Mg₃CdZn₃O₇ [#160], -1.2% biaxial strain in the (0001) plane | vdW-DF-cx | computed band gap: 0.66 eV
ZrMnGe [I4/mmm], +2.25% uniaxial strain along [001], other dimensions held | PBEsol+DMFT | computed band gap: 0.00 eV